Calculated properties

formula & system & theory & remark & result \\
\hline
NH2* → NH* + H* on Al/Cu-terminated η2-CuAl(001) (axes b < c < a) & - & r2SCAN+rVV10//rev-vdW-DF2 & the same calculation in rev-vdW-DF2 missed its lab check & forward activation barrier from the adsorbed reactant 1.65 eV \\
surface reaction BH3* → BH2* + H* over Ru(0001) at a Me-amd coverage of 3.1 per nm² & 1.59 nm² cell, Me-amd: N,N'-dimethylacetamidinate & rev-vdW-DF2 & this method missed its lab check on clean surfaces' barriers & forward activation barrier from the adsorbed reactant 0.19 eV; E_TS − E(separately adsorbed products) 0.16 eV \\
MoOCl4(ads) → MoOCl3(ads) + Cl(ads) on Mo(321) at a CH3 precoverage of 7.2 nm⁻² & 1.11 nm² of surface per periodic cell & RPBE//rev-vdW-DF2 & the layer rearranges into a higher form than its reference, and a lower one may exist; the saddle has no imaginary mode on a rigid slab; the search may have missed a lower arrangement of the layer; the reactant is unbound in this method, so this means little & forward activation barrier from the adsorbed reactant 0.33 eV \\
MoOCl* → MoCl* + O* on the Mo/Si-terminated (110) surface of tetragonal MoSi2 & - & optB88-vdW//rev-vdW-DF2 & the same calculation in rev-vdW-DF2 missed its lab check; the saddle has no imaginary mode on a rigid slab & forward activation barrier from the adsorbed reactant 1.26 eV \\
scission of Si3H8* into SiH3SiH2* and SiH3* on Si-terminated TiSi2 (111) in the C54 structure, precovered with 15.4 F atoms per nm² & 1.36 nm² of surface per periodic cell & r2SCAN+rVV10//rev-vdW-DF2 & the same calculation in rev-vdW-DF2 missed its lab check on clean surfaces' barriers; the surface itself rearranges; the layer rearranges into a lower form than its reference; an adsorbed state may be short-lived; it may split as it lands; the layer has a lower arrangement that the search missed; counts from the reactant's rearranged layer; the top may be too high, as its layer is in a higher form than the reactant's; may include a further rebuilding of the surface; only an estimate, as no saddle converged & forward activation barrier from the adsorbed reactant 2.72 eV \\
AlH3* → AlH2* + H* on Al/Cu-terminated θ-CuAl2(101) & - & RPBE//rev-vdW-DF2 & - & forward activation barrier from the adsorbed reactant 0.23 eV; transition-state energy relative to the gas-phase reactant -0.95 eV \\
the reaction HCHO* → HCO* + H* on Rh(111) precovered with 1.9 (EtCp) per nm² & 1.57 nm² cell & RPBE//rev-vdW-DF2 & - & forward activation barrier from the adsorbed reactant 0.16 eV; E_TS − E(separately adsorbed products) 0.71 eV \\
reaction Ni(CH2CHCH2)(Cp)* → Ni(CH2CHCH)(Cp)* + H* on Ni/Si-terminated NiSi(111) precovered with 2.6 N(CH3)2 per nm² & 1.16 nm² of surface per periodic cell & r2SCAN+rVV10//rev-vdW-DF2 & the same calculation in rev-vdW-DF2 missed its lab check on clean surfaces' barriers; the layer rearranges into a higher form than its reference, and a lower one may exist; the barrier may be too low, as DFT didn't follow the whole path & forward activation barrier from the adsorbed reactant 1.28 eV \\
the reaction Co(EtCp)2* → Co(EtCp)* + (EtCp)* on Si-terminated CoSi2(111) precovered with 16.1 Si per nm² & 1.49 nm² cell & rev-vdW-DF2 & this method missed its lab check on clean surfaces' barriers; DFT didn't follow the whole path & forward activation barrier from the adsorbed reactant 1.87 eV; transition-state energy relative to the gas-phase reactant 0.12 eV \\
dissociation of adsorbed cyclo[C(CH2CH3)CH2CH2CH2CH] into cyclo[C(CH2CH3)CH2CH2CHCH]* and H* on Al/Ru-terminated RuAl(110) & - & RPBE//rev-vdW-DF2 & the reactant is unbound in this method, so this means little & forward activation barrier from the adsorbed reactant 0.42 eV \\
dissociation of adsorbed Ta(CH3)3Cl2 into adsorbed Ta(CH3)2Cl2 and CH3 on Si-terminated TaSi2(10-12) with 6.5 preadsorbed I atoms per nm² & 1.53 nm² of surface per periodic cell & rev-vdW-DF2 & this method missed its lab check on clean surfaces' barriers; the surface itself rearranges; an adsorbed state may be short-lived; the layer rearranges into a higher form than its reference, and a lower one may exist; the search may have missed a lower arrangement of the layer; only an estimate, as no saddle converged & forward activation barrier from the adsorbed reactant 1.80 eV \\
reaction CH3* → CH2* + H* on Si-terminated Mo3Si(110) precovered with 7.4 CH3 per nm² & 1.35 nm² of surface per periodic cell & optB88-vdW//rev-vdW-DF2 & the same calculation in rev-vdW-DF2 missed its lab check on clean surfaces' barriers; the layer has a lower arrangement that the search missed; the barrier may be too high, as the path starts above the reactants' lowest state & forward activation barrier from the adsorbed reactant 1.14 eV; ΔE_a,app (covered − clean), with gas-phase reference states 0.94 eV \\
reaction Al(C2H5)3* → Al(C2H5)2* + C2H5* on Al-terminated γ-TiAl(110) precovered with 2.9 CH3CH(CH3)O per nm² & 1.37 nm² of surface per periodic cell & r2SCAN+rVV10//rev-vdW-DF2 & the same calculation in rev-vdW-DF2 missed its lab check on clean surfaces' barriers; it may split as it lands; the saddle has no imaginary mode on a rigid slab; the slab's lower magnetic state isn't used & forward activation barrier from the adsorbed reactant 0.07 eV \\
Cl atom transfer from adsorbed AlCl2 to the Al-terminated NiAl(100) surface, leaving AlCl* & - & optB88-vdW//rev-vdW-DF2 & the same calculation in rev-vdW-DF2 missed its lab check & forward activation barrier from the adsorbed reactant 0.12 eV \\
reaction C2* → 2 C* on Al/Co-terminated CoAl(110) precovered with 14.3 Al per nm² & 0.91 nm² of surface per periodic cell & r2SCAN+rVV10//rev-vdW-DF2 & the same calculation in rev-vdW-DF2 missed its lab check on clean surfaces' barriers; an adsorbed state may be short-lived; the barrier may be too high, as the path starts above the reactants' lowest state; the surface itself rearranges; the slab's lower magnetic state isn't used & forward activation barrier from the adsorbed reactant 1.25 eV \\
HCOOH(a) → COOH(a) + H(a) on the Ir(211) surface with a preadsorbed fluorine density of 12.8 atoms/nm² & 1.09 nm² of surface per periodic cell & rev-vdW-DF2 & this method missed its lab check on clean surfaces' barriers; the layer rearranges into a higher form than its reference, and a lower one may exist & forward activation barrier from the adsorbed reactant 1.39 eV; E_TS − E(separately adsorbed products) 1.43 eV \\